First-principles data

## ThNd2PN5 in I4/mcm, #140
DFT-r2SCAN results
electron mass (in the ab plane): 1.4 m_e
electron mass (along c): 0.58 m_e